amorphous SiO2 after drying, with exposed, strained Si and a free OH coverage of 1.4 per nm², reaction Ru(EtCp)2 → RuC14H17* + H* (Ru(EtCp)2 = bis(ethylcyclopentadienyl)ruthenium) at a full inhibitor layer of aniline (bound by aniline → C6H6N* + H*; 1.4 per nm²), less one molecule per cell,, 1.45 nm² supercell | ωB97M-V//r²SCAN+rVV10 (remark: not checked against measurements; one patch of a glass that a learned potential made; the slab has a lower form) | adsorbed-product state energy with respect to the isolated reactants -2.17 eV
bare TiN(100), reaction Mo(CO)6 → Mo(CO)5* + CO* at a full inhibitor layer of ethanol (bound by EtOH → C2H5O* + ½ H2; 6.7 per nm²), 1.78 nm² cell | rev-vdW-DF2//r²SCAN+rVV10 (remark: not checked against measurements) | adsorbed-product state energy with respect to the isolated reactants 0.65 eV
Cu (110), bare, reaction Hf(NMe2)4 → Hf(NMe2)3* + NMe2* (Hf(NMe2)4 = tetrakis(dimethylamido)hafnium) at a full inhibitor layer of aniline (bound by aniline → C6H6N* + ½ H2; 3.7 per nm²), 1.08 nm² supercell | rev-vdW-DF2//r²SCAN+rVV10 (remark: not checked against measurements) | adsorbed-product state energy with respect to the isolated reactants 0.80 eV
hydroxylated hexagonal La2O3(0001), with 10.0 OH per nm², reaction O-H* + MoF6 → O-MoF5* + HF (with that O pulled off the surface in the product's settled form), 1.20 nm² cell | r²SCAN+rVV10 (remark: not checked against measurements; the slab has a lower form; the surface has many forms, and lower ones may exist) | ΔE_rxn (separated reactants → separated products) -2.27 eV | overall reaction energy, separated reactants to separated products (annealed surface) -2.38 eV
disordered RuO2 layer on Ru(0001), with 3.8 OH per nm² (a model of ruthenium's native oxide), reaction [C4H9S]* + Ru(EtCp)2 → EtCp* + [C4H9S]Ru(EtCp) (Ru(EtCp)2 = bis(ethylcyclopentadienyl)ruthenium) at a full inhibitor layer of butanethiol (bound by BuSH + OH* → C4H9S* + H2O; 3.8 per nm²), less one molecule per cell,, 1.57 nm² cell | rev-vdW-DF2//r²SCAN+rVV10 (remark: not checked against measurements; its electronic state is in doubt; one patch of a glass that a learned potential made; the reference layer relaxed to a lower form) | ΔE_rxn (separated reactants → separated products) 3.14 eV
wurtzite CoO(0001) with 5.7 bridging OH per nm² (a model of cobalt's native oxide), reaction Hf(NO3)4 → Hf(NO3)3* + NO3*, 1.40 nm² cell | optB88-vdW//r²SCAN+rVV10 (remark: not checked against measurements; this method nearly closes the oxide's gap) | adsorbed-product state energy with respect to the isolated reactants -2.99 eV
amorphous HfO2 surface with an OH density of 6.7 nm⁻², reaction HfCl4 → HfCl3* + Cl* at a full inhibitor layer of butyltrihydroxysilane (bound by Si(nBu)(OH)3 + OH* → SiC4H11O3* + H2O; 4.2 per nm²), less one molecule per cell,, 1.19 nm² supercell | optB88-vdW//r²SCAN+rVV10 (remark: not checked against measurements; one patch of a glass that a learned potential made; other bonds change too; the inhibitors move aside, over an unknown barrier; the reference layer relaxed to a lower form) | adsorbed-product state energy with respect to the isolated reactants -1.63 eV
a-MoO3 with 4.1 OH/nm² (Mo native oxide model), reaction O-H* + Hf(NMe2)4 → O-Hf(NMe2)3* + HNMe2 (Hf(NMe2)4 = tetrakis(dimethylamido)hafnium) at a full inhibitor layer of pyridine (bound by pyridine → C5H4N* + H*; 2.0 per nm²), 1.46 nm² supercell | HSE06-D3(BJ)//r²SCAN+rVV10 (remark: not checked against measurements; its electronic state is in doubt; one patch of a glass that a learned potential made) | ΔE_rxn (separated reactants → separated products) -1.60 eV
clean β-Mo2N-type tetragonal W2N(001), reaction MoCl5 → MoCl4* + Cl*, 1.46 nm² supercell | r²SCAN+rVV10 (remark: not checked against measurements; its electronic state is in doubt; the slab has a lower form) | reaction energy with the products still adsorbed and the surface annealed, referenced to the separated reactants -8.01 eV
Ru (0001), bare, reaction Ru(tmm)(CO)3 → C7H5O3Ru* + H* (by C-H scission; Ru(tmm)(CO)3 = tricarbonyl(trimethylenemethane)ruthenium) at a full inhibitor layer of (dimethylamino)dimethyl(octyl)silane (bound by SiMe2(nOct)(NMe2) → SiC12H28N* + ½ H2; 1.9 per nm²), 1.57 nm² supercell | rev-vdW-DF2//r²SCAN+rVV10 (remark: not checked against measurements; no path to this product was searched) | adsorbed-product state energy with respect to the isolated reactants -0.63 eV
OH- and H-passivated Si(100)-(2×1) with one of each on every dimer and the OH groups lined up on a single side of the row, reaction O-H* + Ru(dmbd)(CO)3 → O-Ru(CO)3(dmbd·H)* (Ru(dmbd)(CO)3 = tricarbonyl(2,3-dimethylbutadiene)ruthenium), 1.18 nm² supercell | HSE06-D3(BJ)//r²SCAN+rVV10 (remark: not checked against measurements) | adsorbed-product state energy with respect to the isolated reactants -0.38 eV
W (110), bare, reaction C5H14NSi* + H2 → SiMe3(NMe2) + H* at a full inhibitor layer of (dimethylamino)trimethylsilane (bound by SiMe3(NMe2) → SiC5H14N* + ½ H2; 2.0 per nm²), 1.48 nm² supercell | optB88-vdW//r²SCAN+rVV10 (remark: r2SCAN+rVV10 missed its lab check on layers' densities and losses) | adsorbed-product state energy with respect to the isolated reactants -0.49 eV | ΔE_rxn (separated reactants → separated products) 0.57 eV | desorption energy of the gaseous by-product 1.07 eV